{"compound": "hydroxylated m-HfO2(-111) with terminal and bridging OH coverages of 2.3 and 2.3 nm⁻²", "system": "surface Hf atom (bonded to 6 O, and to N of the adsorbate; 1.8 Å below the adsorbate-free surface's top heavy atom; one of 2 alike) beside the adsorbed product of the step O-Hf(C5H5)(NMe2)2* + O3 → O-Hf(NMe2)2(C5H5O3)* (earlier: HfCp(NMe2)3 binds at O-H and loses NMe2 as HNMe2), at a coverage of 0.76/nm²", "method": "HSE06 ΔSCF on r2SCAN+rVV10 geometries", "remark": "its lab check passed, but had no case like this; its calibration, in a metal, may not carry over; the product may have lower forms; less sure for a transition metal in a compound", "core-level Hf 4f7/2 binding energy (from the vacuum level of the adsorbate-free surface, calibrated to one measured line) [eV]": 21.31}
{"compound": "α-cristobalite SiO2(101) surface with 2.4 OSi(CH3)3 and 2.4 OH groups per nm²", "system": "Hf atom (bonded to 4 Cl, and to O of the surface) of intact adsorbed HfCl4, at a coverage of 0.61/nm²", "method": "r2SCAN ΔSCF on r2SCAN+rVV10 geometries", "remark": "its lab check passed, but had no case like this; one of several forms of this termination; its calibration, in a metal, may not carry over; less sure for a transition metal in a compound", "core-level Hf 4f7/2 binding energy (from the vacuum level of the adsorbate-free surface, calibrated to one measured line) [eV]": 22.75}